| compound | space group | system | method | result | experiment |
|---|---|---|---|---|---|
| barium silicide | - | film, in (11-20) orientation,, with a thickness of about 10 Å | PBEsol | cell parameter a 5.013 Å; cell length b 7.088 Å; mean nearest-neighbour (NN) spacing 2.723 Å; thickness t measured between outermost atomic centres 8.749 Å | - |
| FeAsS | P21/c | Se substituting for As, 1 in 12 | PBEsol | cell parameter a 5.664 Å; cell length b 5.583 Å; c-axis length 5.685 Å; average nearest-neighbor distance at the 4-coordinate dopant site 2.374 Å; change in average atomic volume 0.425 % | - |
| rhombohedral Ta3NbC3 | R3m | Sn_Ta defect (site 1 of 3), 16.7% Sn doping | PBEsol | cell parameter a 3.137 Å; c-axis length 31.79 Å; average nearest-neighbor distance at the 6-coordinate dopant site 2.633 Å; change in average atomic volume 6.190 % | - |
| In2Ga2PAs3 | R3m | - | PBEsol | cell parameter a 4.117 Å; c-axis length 40.43 Å | - |
| orthorhombic CoNiB | Ima2 | Fe_Ni defect, 1/8 substitution | r²SCAN | cell parameter a 4.178 Å; cell length b 4.979 Å; c-axis length 4.987 Å; average nearest-neighbor distance at the 15-coordinate dopant site 2.464 Å; change in average atomic volume 0.651 % | - |
| Ga7AsSb6 | Cm | P substituting for Sb (site 3 of 6), 1 in 18 | r²SCAN | cell parameter a 7.397 Å; cell length b 4.271 Å; c-axis length 24.51 Å; average nearest-neighbor distance at the 4-coordinate dopant site 2.423 Å; change in average atomic volume -1.664 % | - |
| tetragonal GaBP2 | P-4m2 | - | PBE | cell parameter a 3.503 Å; c-axis length 5.182 Å | - |
| orthorhombic Hf2ZrNbN4 | Cmmm | - | r²SCAN | cell parameter a 6.375 Å; cell length b 9.034 Å; c-axis length 3.191 Å | - |
| cubic Si4GeC3 | P-43m | B_Ge defect, 1/4 substitution | PBEsol | cell parameter a 4.595 Å; average nearest-neighbor distance at the 4-coordinate dopant site 1.918 Å; change in average atomic volume -3.664 % | - |
| omega-titanium | - | - | PBE | cell parameter a 4.581 Å; c-axis length 2.832 Å; mass density 4.633 g/cc; mean nearest-neighbour (NN) spacing 2.707 Å; shortest interatomic contact 2.645 Å | a = 4.63, c = 2.81 Å (ω); Ti (hexagonal, P63/mmc): density 4508 kg/m³ |
| orthorhombic Pb4SSeTe2 | Fmmm | Cl_S defect, 12.5% Cl doping | PBE | cell parameter a 8.954 Å; cell length b 12.81 Å; c-axis length 17.93 Å; average nearest-neighbor distance at the 6-coordinate dopant site 3.289 Å; change in average atomic volume 0.578 % | - |
| thortveitite-type indium digermanate | C2/m | N_O defect (site 2 of 3), 4.76% N doping | PBE | cell parameter a 6.735 Å; cell length b 9.010 Å; c-axis length 5.033 Å; average nearest-neighbor distance at the 2-coordinate dopant site 1.840 Å; change in average atomic volume 0.107 % | - |
| zinc blende cadmium(II) telluride | F-43m | Cu_Cd defect, 1/16 substitution | PBEsol | cell parameter a 6.439 Å; average nearest-neighbor distance at the 4-coordinate dopant site 2.559 Å; change in average atomic volume -2.282 % | - |
| monoclinic MoFeAl6 | C2/m | - | PBEsol | cell parameter a 8.910 Å; cell length b 3.640 Å; c-axis length 7.796 Å; mass density 4.587 g/cc; mean nearest-neighbour (NN) spacing 2.646 Å; β (conventional cell) 116.1 deg | - |
| orthorhombic Cu2FeGeS4 | Fmm2 | - | PBE | cell parameter a 7.545 Å; cell length b 7.547 Å; c-axis length 10.62 Å | - |
| cubic Ga3BAs4 | P-43m | C_As defect, 1/16 substitution | PBE | cell parameter a 5.460 Å; avg. dopant–NN distance 1.613 Å; change in average atomic volume -3.823 % | - |
| AgI | F-43m | Mn substituting for Ag, 1 in 16 | r²SCAN | cell parameter a 6.572 Å; average nearest-neighbor distance at the 4-coordinate dopant site 2.734 Å; change in average atomic volume -0.220 % | - |
| rhombohedral InGa3P4 | R3m | - | PBE | cell parameter a 3.972 Å; c-axis length 39.05 Å | - |
| G-phase MnAl12 | - | Ni_Al defect, 1/24 substitution | r²SCAN | cell parameter a 7.363 Å; average nearest-neighbor distance at the 11-coordinate dopant site 2.683 Å; change in average atomic volume -1.810 % | - |
| orthorhombic GaAlPAs | Pmm2 | Zn_Al defect, 1/8 substitution | r²SCAN | cell parameter a 3.928 Å; cell length b 3.933 Å; c-axis length 5.566 Å; average nearest-neighbor distance at the 4-coordinate dopant site 2.398 Å; change in average atomic volume -0.239 % | - |
| CaZnF4 | Cmmm | - | PBEsol | cell parameter a 6.873 Å; cell length b 7.046 Å; c-axis length 3.348 Å; mass density 3.717 g/cc; mean nearest-neighbour (NN) spacing 2.062 Å; shortest interatomic contact 1.980 Å | - |
| monoclinic In2Ga3AlAs6 | Pm | Ge_Ga defect (site 1 of 3), 1/6 substitution | PBEsol | cell parameter a 7.165 Å; cell length b 4.141 Å; c-axis length 10.06 Å; average nearest-neighbor distance at the 4-coordinate dopant site 2.499 Å; change in average atomic volume 1.189 % | - |
| fluorite-type platinum dialuminide | - | - | PBEsol | cell parameter a 5.894 Å; mass density 8.079 g/cc; mean nearest-neighbour (NN) spacing 2.552 Å; average bond length from Al to its 4 closest atoms 2.552 Å | a = 5.91 Å (fluorite, 298 K), density 7.963 g/cm³ (X-ray) |
| tetragonal Ta2AgAl5 | P4/mmm | Hg_Al defect (next to 2 Ag, 6 Al and 4 Ta), 1/20 substitution | PBEsol | cell parameter a 3.894 Å; c-axis length 8.598 Å; average nearest-neighbor distance at the 12-coordinate dopant site 2.890 Å; change in average atomic volume 0.944 % | - |
| monoclinic HfTi3O8 | P2/m | - | PBEsol | cell parameter a 4.639 Å; cell length b 3.019 Å; c-axis length 9.286 Å; β (conventional cell) 90.12 deg | - |
| monoclinic HfTa2Nb3N6 | Pm | Pb_Nb defect (site 1 of 3), 1/6 substitution | r²SCAN | cell parameter a 3.043 Å; cell length b 5.620 Å; c-axis length 8.012 Å; average nearest-neighbor distance at the 6-coordinate dopant site 2.452 Å; change in average atomic volume 4.006 % | - |
| tetragonal SrCaTi2O6 | I-42m | - | r²SCAN | cell parameter a 5.442 Å; c-axis length 7.841 Å | - |
| YNbO4 | P2/c | - | PBEsol | cell parameter a 5.090 Å; cell length b 5.395 Å; c-axis length 5.281 Å; mass density 5.662 g/cc; mean nearest-neighbour (NN) spacing 1.967 Å; β (conventional cell) 96.10 deg | YNbO4 (β-fergusonite, C2/c): density 5.57 g/cm³ (calculated from cell) |
| TaPbS2 | P63/mmc | As substituting for Pb, 1 in 8 | PBEsol | cell parameter a 3.312 Å; c-axis length 17.69 Å; change in average atomic volume -1.311 % | - |
| B1 cadmium(II) sulfide | - | Bi_S defect, 1/16 substitution | PBEsol | cell parameter a 5.444 Å; average nearest-neighbor distance at the 6-coordinate dopant site 2.874 Å; change in average atomic volume 2.969 % | - |
| CdInAlO4 | Imma | - | PBE | cell parameter a 6.095 Å; cell length b 6.434 Å; c-axis length 8.977 Å | - |
| hexagonal La5Pb3Cl | P63/mcm | - | PBEsol | cell parameter a 9.611 Å; c-axis length 6.839 Å | - |